Simulation summary

rev-vdW-DF2 run on rhombohedral P₂SbSn₄ (space group R-3m, No. 166), aluminum atom occupying a tin lattice site (Al_Sn) (6-fold site), 1/16 substitution finished: density of states within about 0.4 eV of the Fermi energy = 0.374 states/eV per atom
HSE run on tetragonal Ba₂Lu₂O₅ (space group P4/mmm, No. 123), zirconium atom occupying a lutetium lattice site (Zr_Lu), 1/8 substitution finished: lattice parameter along the a axis = 4.295 Å, cell parameter along the c axis = 8.385 Å, average distance from the dopant site to its 5 nearest neighbors = 2.079 Å, change in cell volume per atom = -0.414 %
HSE run on tetragonal AgCa₂ (space group I4/mcm, No. 140), neutral missing calcium atom (v_Ca), silver-rich, 24 atoms/cell (remark: doubtful: it includes the strain energy of another functional's geometry) finished: E_f = 0.96 eV
HSE run on dhcp FeH (space group P6₃/mmc, No. 194), cobalt atom occupying an iron lattice site (Co_Fe) (site 1 of 2), x_Co = 6.25% finished: density of states within about 0.4 eV of the Fermi energy = 0.185 states/eV per atom, spin polarization around the Fermi energy = -57.58 %, net μ_spin per cell = 44.65 μB, highest spin magnetic moment among all atomic sites = 2.954 μB
HSE06+D3 run on monoclinic BiInS (space group C2/m, No. 12), two-dimensional structure, 1L finished: electron affinity (EA) = 3.16 eV
BLYP run on monoclinic Bi₃Sr₂ (space group C2/m, No. 12), tin atom occupying a bismuth lattice site (Sn_Bi) (9-fold site), 1/15 substitution (remark: doubtful: it includes the strain energy of another functional's geometry) finished: substitution energy E_sub = 0.44 eV
DFT-LDA run on hexagonal CoSiTi (space group P-62m, No. 189), cadmium atom occupying a titanium lattice site (Cd_Ti), 1/9 substitution (remark: doubtful: the average over energy may be far from the value at the Fermi level itself, and can even change the other way) finished: density of states within about 0.4 eV of the Fermi energy = 0.744 states/eV per atom
HSE run on L12 Pb₃U (remark: not the ground state) finished: density of states within about 0.4 eV of the Fermi energy = 0.502 states/eV per atom, spin polarization around the Fermi energy = 4.10 %, highest spin magnetic moment among all atomic sites = 2.716 μB; vs expt.: ordered moment = 1.7 μB (AuCu3 type, for U, neutron diffraction or Mössbauer)
r2SCAN+rVV10 run on tetragonal NiRuScSi₂ (space group I-4m2, No. 119), neutral missing ruthenium atom (v_Ru), 25-atom supercell finished: density of states within about 0.4 eV of the Fermi energy = 0.439 states/eV per atom
r²SCAN run on tetragonal Si₃Y (space group I4/mmm, No. 139), scandium atom occupying an yttrium lattice site (Sc_Y) (17-fold site), 1/8 substitution finished: lattice parameter along the a axis = 7.194 Å, cell parameter along the c axis = 10.78 Å, average distance from the dopant site to its 17 nearest neighbors = 3.236 Å, change in cell volume per atom = -1.262 %
vdW-DF2 run on orthorhombic Ta₅TiW₆ (space group Immm, No. 71), (001) slab, film 20.3 angstroms in thickness (remark: doubtful: it includes the strain energy of another functional's geometry) finished: γ_surf = 2.39 J/m^2
HSE run on tetragonal Cs₂F₄Hg (space group I4/mmm, No. 139), (001) slab, film 7.1 angstroms in thickness finished: ionization energy = 5.97 eV